Computed values

Q: What does r2SCAN meta-GGA give for CaRu2Ga3 [P6/mmm, no. 191]?
A: The principal component of the electric field gradient at the calcium site is 7.24 ×10²¹ V/m², the asymmetry parameter η of the Ca EFG tensor is 0.00, the magnitude of CQ(Ca) is 7.14 MHz, the highest pure quadrupole resonance frequency of calcium is 1.53 MHz, the principal component of the electric field gradient at the ruthenium site is -1.37 ×10²¹ V/m² and the asymmetry parameter η of the Ru EFG tensor is 0.00.

Q: What does r2SCAN meta-GGA give for Ag3(AsF6)F6 [P-1, no. 2]?
A: The principal component of the electric field gradient at the arsenic site is -3.76 ×10²¹ V/m², the asymmetry parameter η of the As EFG tensor is 0.86, the magnitude of CQ(As) is 28.3 MHz and the highest pure quadrupole resonance frequency of arsenic is 15.8 MHz.

Q: What does r2SCAN meta-GGA give for YCuPb [P6_3mc, no. 186]?
A: The principal component of the electric field gradient at the yttrium site is -1.37 ×10²¹ V/m², the asymmetry parameter η of the Y EFG tensor is 0.00, the principal component of the electric field gradient at the copper site is 0.01 ×10²¹ V/m², the principal component of the electric field gradient at the lead site is 15.7 ×10²¹ V/m² and the asymmetry parameter η of the Pb EFG tensor is 0.00.

Q: What does r2SCAN meta-GGA give for BaAuF4 [I4/mcm]?
A: The principal component of the electric field gradient at the barium site is 7.61 ×10²¹ V/m², the asymmetry parameter η of the Ba EFG tensor is 0.00, the magnitude of CQ(Ba) is 43.4 MHz, the highest pure quadrupole resonance frequency of barium is 21.7 MHz, the principal component of the electric field gradient at the fluorine site is 12.1 ×10²¹ V/m² and the asymmetry parameter η of the F EFG tensor is 0.14.

Q: What does r2SCAN meta-GGA give for Mg2AgAu2 [C2/m]?
A: The principal component of the electric field gradient at the magnesium site is 0.30 ×10²¹ V/m², the asymmetry parameter η of the Mg EFG tensor is 0.02, the magnitude of CQ(Mg) is 1.45 MHz, the highest pure quadrupole resonance frequency of magnesium is 0.434 MHz, the principal component of the electric field gradient at the silver site is -6.26 ×10²¹ V/m² and the asymmetry parameter η of the Ag EFG tensor is 0.43.

Q: What does r²SCAN+rVV10 give for Rb3SiPo3 [C2/m, no. 12]?
A: The principal component of the electric field gradient at the silicon site is -2.08 ×10²¹ V/m² and the asymmetry parameter η of the Si EFG tensor is 0.02.

Q: What does r²SCAN+U give for Ba2CuF6 [C2/m, no. 12]?
A: The principal component of the electric field gradient at the barium site is -7.62 ×10²¹ V/m², the asymmetry parameter η of the Ba EFG tensor is 0.50, the magnitude of CQ(Ba) is 43.5 MHz, the highest pure quadrupole resonance frequency of barium is 22.6 MHz, the principal component of the electric field gradient at the copper site is -23.9 ×10²¹ V/m² and the asymmetry parameter η of the Cu EFG tensor is 0.05.

Task: estimate the r²SCAN+rVV10 result for FrICl2 [R-3m, no. 166].
Answer: principal component of the electric field gradient at the chlorine site 21.9 ×10²¹ V/m², asymmetry parameter η of the Cl EFG tensor 0.00, magnitude of CQ(Cl) 43.2 MHz and highest pure quadrupole resonance frequency of chlorine 21.6 MHz

Q: What does r2SCAN meta-GGA give for LaRhCu [P-6m2, no. 187]?
A: The principal component of the electric field gradient at the lanthanum site is -6.08 ×10²¹ V/m², the asymmetry parameter η of the La EFG tensor is 0.00, the magnitude of CQ(La) is 30.3 MHz, the highest pure quadrupole resonance frequency of lanthanum is 6.49 MHz, the principal component of the electric field gradient at the rhodium site is 5.78 ×10²¹ V/m² and the asymmetry parameter η of the Rh EFG tensor is 0.00.

Q: What does r2SCAN meta-GGA give for Y6Al2CN [Fm-3m, no. 225]?
A: The principal component of the electric field gradient at the yttrium site is -19.2 ×10²¹ V/m², the asymmetry parameter η of the Y EFG tensor is 0.00, the principal component of the electric field gradient at the aluminum site is 0.00 ×10²¹ V/m², the principal component of the electric field gradient at the carbon site is 0.00 ×10²¹ V/m² and the principal component of the electric field gradient at the nitrogen site is 0.00 ×10²¹ V/m².

Task: estimate the r2SCAN meta-GGA result for Ag5SF4 [I4/m, no. 87].
Answer: principal component of the electric field gradient at the sulfur site -4.70 ×10²¹ V/m², asymmetry parameter η of the S EFG tensor 0.00, magnitude of CQ(S) 7.88 MHz, highest pure quadrupole resonance frequency of sulfur 3.94 MHz, principal component of the electric field gradient at the fluorine site 2.83 ×10²¹ V/m² and asymmetry parameter η of the F EFG tensor 0.98

Q: What does r²SCAN+rVV10 give for W2MoS6 [P-6m2, no. 187]?
A: The principal component of the electric field gradient at the tungsten site is -17.5 ×10²¹ V/m², the asymmetry parameter η of the W EFG tensor is 0.00, the principal component of the electric field gradient at the molybdenum site is -7.79 ×10²¹ V/m², the asymmetry parameter η of the Mo EFG tensor is 0.00, the magnitude of CQ(Mo) is 4.14 MHz and the highest pure quadrupole resonance frequency of molybdenum is 1.24 MHz.

Q: What does r²SCAN+rVV10 give for C12H20N2O2S [P2_1, no. 4]?
A: The principal component of the electric field gradient at the sulfur site is 18.7 ×10²¹ V/m², the asymmetry parameter η of the S EFG tensor is 0.13, the magnitude of CQ(S) is 31.4 MHz and the highest pure quadrupole resonance frequency of sulfur is 15.7 MHz.

Q: What does r2SCAN meta-GGA give for MgAuAl2 [Cmcm, no. 63]?
A: The principal component of the electric field gradient at the magnesium site is 2.07 ×10²¹ V/m², the asymmetry parameter η of the Mg EFG tensor is 0.89, the magnitude of CQ(Mg) is 9.95 MHz, the highest pure quadrupole resonance frequency of magnesium is 2.68 MHz, the principal component of the electric field gradient at the aluminum site is -0.31 ×10²¹ V/m² and the asymmetry parameter η of the Al EFG tensor is 0.93.

Q: What does r²SCAN+rVV10 give for C12H9ClN2O [P-1, no. 2]?
A: The principal component of the electric field gradient at the oxygen site is -15.5 ×10²¹ V/m², the asymmetry parameter η of the O EFG tensor is 0.17, the magnitude of CQ(O) is 9.57 MHz, the highest pure quadrupole resonance frequency of oxygen is 2.85 MHz, the principal component of the electric field gradient at the chlorine site is 34.3 ×10²¹ V/m² and the asymmetry parameter η of the Cl EFG tensor is 0.09.

Task: estimate the r²SCAN+U result for CaCoP4O12 [C2/c, no. 15].
Answer: principal component of the electric field gradient at the calcium site -1.65 ×10²¹ V/m², asymmetry parameter η of the Ca EFG tensor 0.91, magnitude of CQ(Ca) 1.63 MHz, highest pure quadrupole resonance frequency of calcium 0.318 MHz, principal component of the electric field gradient at the cobalt site 9.17 ×10²¹ V/m² and asymmetry parameter η of the Co EFG tensor 0.72

Task: estimate the r2SCAN meta-GGA result for Rb7Au5O2 [Immm, no. 71].
Answer: principal component of the electric field gradient at the oxygen site 10.6 ×10²¹ V/m², asymmetry parameter η of the O EFG tensor 0.04, magnitude of CQ(O) 6.55 MHz and highest pure quadrupole resonance frequency of oxygen 1.97 MHz

Q: What does r²SCAN+rVV10 give for Ba4SiSb4 [P4_2/nmc, no. 137]?
A: The principal component of the electric field gradient at the barium site is -3.90 ×10²¹ V/m², the asymmetry parameter η of the Ba EFG tensor is 0.82, the magnitude of CQ(Ba) is 22.3 MHz, the highest pure quadrupole resonance frequency of barium is 12.3 MHz, the principal component of the electric field gradient at the silicon site is 0.069 ×10²¹ V/m² and the asymmetry parameter η of the Si EFG tensor is 0.00.

Task: estimate the r²SCAN+rVV10 result for Y4NiTe3 [Cmmm, no. 65].
Answer: principal component of the electric field gradient at the nickel site -2.52 ×10²¹ V/m², asymmetry parameter η of the Ni EFG tensor 0.28, magnitude of CQ(Ni) 9.87 MHz and highest pure quadrupole resonance frequency of nickel 5.00 MHz

Q: What does r2SCAN meta-GGA give for Ti4Rh2Zn3 [C2/m, no. 12]?
A: The principal component of the electric field gradient at the rhodium site is 7.58 ×10²¹ V/m² and the asymmetry parameter η of the Rh EFG tensor is 0.25.

Q: What does r2SCAN meta-GGA give for NaSnVO5 [C2/c]?
A: The principal component of the electric field gradient at the vanadium site is -2.23 ×10²¹ V/m², the asymmetry parameter η of the V EFG tensor is 0.83, the magnitude of CQ(V) is 2.80 MHz and the highest pure quadrupole resonance frequency of vanadium is 0.557 MHz.

Task: estimate the r2SCAN meta-GGA result for MgPt2Sn2 [C2/m, no. 12].
Answer: principal component of the electric field gradient at the magnesium site -3.78 ×10²¹ V/m², asymmetry parameter η of the Mg EFG tensor 0.38, magnitude of CQ(Mg) 18.2 MHz, highest pure quadrupole resonance frequency of magnesium 5.31 MHz, principal component of the electric field gradient at the tin site 10.4 ×10²¹ V/m² and asymmetry parameter η of the Sn EFG tensor 0.76

Q: What does r2SCAN meta-GGA give for Rb2YIO6 [R-3m]?
A: The principal component of the electric field gradient at the yttrium site is -0.67 ×10²¹ V/m² and the asymmetry parameter η of the Y EFG tensor is 0.00.

Q: What does r2SCAN meta-GGA give for La8ZnAl2 [Immm]?
A: The principal component of the electric field gradient at the zinc site is -1.29 ×10²¹ V/m², the asymmetry parameter η of the Zn EFG tensor is 0.62, the magnitude of CQ(Zn) is 3.80 MHz, the highest pure quadrupole resonance frequency of zinc is 1.07 MHz, the principal component of the electric field gradient at the aluminum site is 1.22 ×10²¹ V/m² and the asymmetry parameter η of the Al EFG tensor is 0.13.

Q: What does r2SCAN meta-GGA give for Sc3Zr3TaN8 [R-3m, no. 166]?
A: The principal component of the electric field gradient at the scandium site is 0.73 ×10²¹ V/m², the asymmetry parameter η of the Sc EFG tensor is 0.49, the magnitude of CQ(Sc) is 3.90 MHz, the highest pure quadrupole resonance frequency of scandium is 0.814 MHz, the principal component of the electric field gradient at the zirconium site is 1.86 ×10²¹ V/m² and the asymmetry parameter η of the Zr EFG tensor is 0.93.

Task: estimate the r2SCAN meta-GGA result for ErCo9Si2 [I4_1/amd, no. 141].
Answer: principal component of the electric field gradient at the silicon site 2.30 ×10²¹ V/m² and asymmetry parameter η of the Si EFG tensor 0.36

Task: estimate the r2SCAN meta-GGA result for ZrNbNiP [P2_1/m, no. 11].
Answer: principal component of the electric field gradient at the zirconium site 2.49 ×10²¹ V/m², asymmetry parameter η of the Zr EFG tensor 0.83, magnitude of CQ(Zr) 10.6 MHz, highest pure quadrupole resonance frequency of zirconium 2.88 MHz, principal component of the electric field gradient at the niobium site -3.35 ×10²¹ V/m² and asymmetry parameter η of the Nb EFG tensor 0.00

Q: What does r2SCAN meta-GGA give for NiIr2 [Immm]?
A: The principal component of the electric field gradient at the nickel site is -2.75 ×10²¹ V/m², the asymmetry parameter η of the Ni EFG tensor is 0.56, the magnitude of CQ(Ni) is 10.8 MHz and the highest pure quadrupole resonance frequency of nickel is 5.65 MHz.

Q: What does r2SCAN meta-GGA give for Sc4RuGa3 [Pmm2, no. 25]?
A: The principal component of the electric field gradient at the ruthenium site is -4.29 ×10²¹ V/m², the asymmetry parameter η of the Ru EFG tensor is 0.08, the magnitude of CQ(Ru) is 47.7 MHz and the highest pure quadrupole resonance frequency of ruthenium is 14.3 MHz.

Task: estimate the r²SCAN+rVV10 result for AuSbSe [Pca2_1, no. 29].
Answer: principal component of the electric field gradient at the antimony site 26.9 ×10²¹ V/m², asymmetry parameter η of the Sb EFG tensor 0.47, magnitude of CQ(Sb) 353 MHz, highest pure quadrupole resonance frequency of antimony 102 MHz, principal component of the electric field gradient at the selenium site -15.6 ×10²¹ V/m² and asymmetry parameter η of the Se EFG tensor 0.63

Q: What does r²SCAN+rVV10 give for C8H12N6NiO6 [P2_1/c, no. 14]?
A: The principal component of the electric field gradient at the nickel site is -4.12 ×10²¹ V/m², the asymmetry parameter η of the Ni EFG tensor is 0.05, the magnitude of CQ(Ni) is 16.1 MHz and the highest pure quadrupole resonance frequency of nickel is 8.06 MHz.

Task: estimate the r2SCAN meta-GGA result for YAgO [Cmce].
Answer: principal component of the electric field gradient at the silver site 14.4 ×10²¹ V/m², asymmetry parameter η of the Ag EFG tensor 0.17, principal component of the electric field gradient at the yttrium site 1.39 ×10²¹ V/m², asymmetry parameter η of the Y EFG tensor 0.23, principal component of the electric field gradient at the oxygen site 1.02 ×10²¹ V/m² and asymmetry parameter η of the O EFG tensor 0.04